compound; case; theory; result
monoclinic hafnium(IV) oxide; Cu-for-Hf substitution, charge -2, 1 unpaired electron, Cu relaxed off the site; PBEsol; "interatomic distance between Cu and the closest of the oxygen atoms neighboring it or its unrelaxed position 1.89 Å; k_stretch(Cu–O) for the O closest to Cu among those adjacent to it or to its initial site 7.9 eV/Å²; d(Cu–O) for the 2nd closest O neighboring Cu or its starting site 1.92 Å; Cu–O bond-stretching force constant k (2nd closest O among the neighbours of Cu and of its original site) 6.5 eV/Å²; Cu–O distance for the 3rd nearest O atom among the neighbors of Cu and of its initial site 1.94 Å; radial force constant for the 3rd shortest Cu–O contact (counting O atoms neighbouring Cu or its unrelaxed site) 5.8 eV/Å²"
alpha-gallium sesquioxide; Cu-for-Ga substitution, neutral, 2 unpaired electrons; r²SCAN; "separation between the copper atom and each of its 3 nearest oxygen atoms 1.97 Å; Cu–O bond-stretching stiffness for each of the 3 O atoms closest to Cu 5.1 eV/Å²; d(Cu–O) for the 4th–6th nearest O atoms 2.04 Å; radial spring constant between copper and the 4th to 6th closest oxygen atoms 3.0 eV/Å²"